{"compound": "ordered HgS₀.₈Se₀.₂", "space_group": "R3m", "method": "Stillinger-Weber (force field)", "average volume per atom [Å3/atom]": 25.7}
{"compound": "Fe₂MnSi", "space_group": "Fm3̄m", "method": "DFT-PBE", "electronic density of states near the Fermi level (within about 0.2 eV) [states/eV per atom]": 0.984, "average band velocity magnitude at E_F [10⁵ m/s]": 1.344, "spin polarization near E_F [%]": 97.55, "largest atomic spin magnetic moment [Bohr magnetons]": 2.398}